Calculated properties

Mg<sub>2</sub>SeS (R-3m, #166) was studied in r2SCAN meta-GGA, where its temperature derivative of the energy gap at 300 K equals -0.48 meV/K, its energy gap shift due to zero-point motion equals -177 meV, its E<sub>g</sub>(300 K) − E<sub>g</sub>(static lattice) equals -259 meV, its E<sub>g</sub>(300 K) − E<sub>g</sub>(0 K) equals -82 meV and its orientationally averaged clamped-ion permittivity equals 5.30.